Task: estimate the r²SCAN result for tetragonal Ir5TaTi4 (space group P4/mmm, #123).
Answer: Ti 3d projected DOS at the Fermi level (states/eV per Ti atom) 1.09, Ta 5d projected DOS at the Fermi level (states/eV per Ta atom) 0.60 and Ir 5d projected DOS at the Fermi level (states/eV per Ir atom) 0.32

Q: What does r2SCAN+rVV10 give for rhombohedral RhPtTe3 (space group R-3m, #166)?
A: The Pt 5d projected DOS at the Fermi level (states/eV per Pt atom) is 0.23, the Rh 4d projected DOS at the Fermi level (states/eV per Rh atom) is 0.39, the Te 5s projected DOS at the Fermi level (states/eV per Te atom) is 0.019 and the Te 5p projected DOS at the Fermi level (states/eV per Te atom) is 0.58.

Q: What does r²SCAN give for orthorhombic GaV2Ti (space group Cmcm, #63)?
A: The Ti 3d projected DOS at the Fermi level (states/eV per Ti atom) is 1.38, the V 3d projected DOS at the Fermi level (states/eV per V atom) is 0.95, the Ga 4s projected DOS at the Fermi level (states/eV per Ga atom) is 0.013 and the Ga 4p projected DOS at the Fermi level (states/eV per Ga atom) is 0.25.

Task: estimate the r2SCAN+rVV10 result for tetragonal Ir2CsSb2 (space group I4/mmm, #139).
Answer: Ir 5d projected DOS at the Fermi level (states/eV per Ir atom) 0.28, Sb 5s projected DOS at the Fermi level (states/eV per Sb atom) 0.010 and Sb 5p projected DOS at the Fermi level (states/eV per Sb atom) 0.31

Task: estimate the r²SCAN result for monoclinic ZrPuK2S4 (space group P2/m, #10).
Answer: Pu 6d projected DOS at the Fermi level (states/eV per Pu atom) 0.24, Pu 5f projected DOS at the Fermi level (states/eV per Pu atom) 1.49, Zr 4d projected DOS at the Fermi level (states/eV per Zr atom) 1.05 and S 3p projected DOS at the Fermi level (states/eV per S atom) 0.055

Task: estimate the r²SCAN result for orthorhombic NiNb2Si2 (space group Immm, #71).
Answer: Nb 4d projected DOS at the Fermi level (states/eV per Nb atom) 0.43, Ni 3d projected DOS at the Fermi level (states/eV per Ni atom) 0.19 and Si 3p projected DOS at the Fermi level (states/eV per Si atom) 0.048

Task: estimate the r²SCAN result for Au4Ge2Bi3 (space group P-1).
Answer: Au 5d projected DOS at the Fermi level (states/eV per Au atom) 0.091, Ge 4s projected DOS at the Fermi level (states/eV per Ge atom) 0.082, Ge 4p projected DOS at the Fermi level (states/eV per Ge atom) 0.29, Bi 6s projected DOS at the Fermi level (states/eV per Bi atom) 0.018 and Bi 6p projected DOS at the Fermi level (states/eV per Bi atom) 0.60

Task: estimate the r²SCAN result for SrCaZnAl (space group F-43m).
Answer: Sr 4d projected DOS at the Fermi level (states/eV per Sr atom) 0.55, Ca 3d projected DOS at the Fermi level (states/eV per Ca atom) 0.42, Zn 3d projected DOS at the Fermi level (states/eV per Zn atom) 0.008 and Al 3p projected DOS at the Fermi level (states/eV per Al atom) 1.07

Task: estimate the r2SCAN+rVV10 result for monoclinic Bi2SnY6Te3 (space group C2/m, #12).
Answer: Te 5p projected DOS at the Fermi level (states/eV per Te atom) 0.060

Task: estimate the r²SCAN result for hexagonal Sn2RuSc6 (space group P-62m, #189).
Answer: Sc 3d projected DOS at the Fermi level (states/eV per Sc atom) 0.51, Ru 4d projected DOS at the Fermi level (states/eV per Ru atom) 0.15, Sn 5s projected DOS at the Fermi level (states/eV per Sn atom) 0.009 and Sn 5p projected DOS at the Fermi level (states/eV per Sn atom) 0.20

Task: estimate the r²SCAN result for tetragonal ScCu4Te4 (space group I-42m, #121).
Answer: Cu 3d projected DOS at the Fermi level (states/eV per Cu atom) 0.32, Sc 3d projected DOS at the Fermi level (states/eV per Sc atom) 0.48, Te 5s projected DOS at the Fermi level (states/eV per Te atom) 0.008 and Te 5p projected DOS at the Fermi level (states/eV per Te atom) 0.55

Task: estimate the r²SCAN result for hexagonal ZnAgMg (space group P-6m2, #187).
Answer: Ag 4d projected DOS at the Fermi level (states/eV per Ag atom) 0.035 and Zn 3d projected DOS at the Fermi level (states/eV per Zn atom) 0.003